Simulation summary

Crystal	Symmetry	Case	Theory	Remark	Result
Mg5S3Se2	R3m	(11-20) surface, 6.2 Å film	PBE+D3(BJ)	doubtful: it includes the strain energy of another functional's geometry	surface energy 0.74 J/m²
Pt2Se6Sn	#148	neutral Pt antisite on the Se site (PtSe), 36-atom host supercell	PBE+D3(BJ)	-	density of states within about 0.4 eV of the Fermi level 0.202 states/eV per atom